Computed values

r2SCAN+rVV10 gives BaSn2Sb2 (R-3m) a shear modulus of 27 GPa and a Young's modulus of 65 GPa.

GGA-PBEsol predicts that Gd₄MgMnCr₂O₁₂ (P1̄) has a shear modulus of 93 GPa and a Young's modulus of 239 GPa.

r2SCAN meta-GGA gives MnHfN2 (I41/amd) a shear modulus of 132 GPa and a Young's modulus of 324 GPa.

r2SCAN meta-GGA predicts that WMo2C3 (P-62m) has a shear modulus of 267.7 GPa and a Young's modulus of 649 GPa.

GGA-PBEsol predicts that V₄Pd₅Cu (P4/m) has a shear modulus of 94 GPa and a Young's modulus of 246 GPa.

r2SCAN meta-GGA predicts that CuMg₂GaS₄ (I4̄2m) has a shear modulus of 27 GPa and a Young's modulus of 71 GPa.

r2SCAN meta-GGA predicts that monoclinic Ni₄B₃ has a shear modulus of 101 GPa and a Young's modulus of 265 GPa.

r2SCAN meta-GGA gives Hf₂Mn₃Fe (R3̄m) a shear modulus of 77 GPa and a Young's modulus of 186 GPa.